Computed values

Pd3Pt on Ag/Pd(111) at 0 °C and −0.5% strain
functional: RPBE energies in a Boltzmann average over cells with 0 to 3 CO
CO* coverage: 0.49 ML

Pt(111) (ε = −2%, T = 180 °C)
functional: RPBE energies in a Boltzmann average over cells with 0 to 3 CO
CO* coverage: 0.25 ML

Pt3Sn on Re/Pt(111) at 150 °C and −2% strain
functional: RPBE energies in a Boltzmann average over cells with 0 to 3 CO
CO* coverage: 0.00 ML

Pt3In/Re(0001) at −1% strain, 200 °C
functional: RPBE energies in a Boltzmann average over cells with 0 to 3 CO
CO* coverage: 0.00 ML